the aqueous cleavage of the Si-Si bond of SiH(OH)-SiH2 in the ring SiH(OH)(SiH2)3 (a cluster model of amorphous silicon) by OH⁻, 3 further explicit waters, etchant at 1 mol/L, an alternative to the lowest path found, direct path with no adduct / ωB97M-V/SMD//B3LYP-D4 (remark: this method missed its lab check) / Gibbs energy barrier at 25 °C (largest rise from the reactants or any minimum reached first) 60.7 kJ/mol
aqueous cleavage of the Si-N bond of Si(SiH3)(NH2)2-NHSiH3 (a cluster model of silicon-rich nitride) by HF2⁻, extra explicit waters: 3, etchant: 1 M, mechanism: associative / LC-ωPBE-D3(BJ)/SMD//B3LYP-D4 (remark: this method missed its lab check; probably overstates the barrier, as another protonated group would leave first; ωB97M-V's Si-N barriers are far below those from measured etch rates) / Gibbs energy barrier at 25 °C (largest rise from the reactants or any minimum reached first) 78.8 kJ/mol / log10 of the Eyring rate per bond in s⁻¹ (25 °C, 1 mol/L of etchant) -1.0
the aqueous cleavage of the Si-O bond of Si(OH)3-OGe(OH)3 (a cluster model of SiGe's oxide) by HF with H3O⁺, 3 further explicit waters, etchant at 1 mol/L, its parts already together, associative path / PBE0-D3(BJ)/SMD//B3LYP-D4 (remark: this method missed its lab check) / Gibbs energy barrier at 25 °C (largest rise from the reactants or any minimum reached first) 55.7 kJ/mol / log10 of the Eyring rate per bond in s⁻¹ (25 °C, 1 mol/L of preassociated etchant) 3.0
aqueous oxidation of the Si-H bond of Si(SiH3)(NH2)(OH)-H (a cluster model of silicon with nitrogen) by peracetic acid, 3 extra explicit H2O, [etchant] = 1 M, multistep oxidation pathway / LC-ωPBE-D3(BJ)/SMD//B3LYP-D4 (remark: this method missed its lab check; probably overstates the barrier, as another protonated group would leave first) / Gibbs energy barrier at 25 °C (largest rise from the reactants or any minimum reached first) 69.9 kJ/mol / log10 of the Eyring rate per bond in s⁻¹ (25 °C, 1 mol/L of etchant) 0.6